Simulation summary

When Sn3ZnNa2 [Cm, #8] is calculated with r2SCAN meta-GGA, the second-highest principal plasma energy divided by the highest is 0.78, the integrated solar absorptance A_sol of an optically flat surface is 46 %, the visible light transmission (VLT) at 10 nm film thickness is 17 %, the −ε′/ε″ (633 nm) is 0.00, the R at 633 nm is 52 % and the reflectance difference between polarizations at 633 nm is 8 points.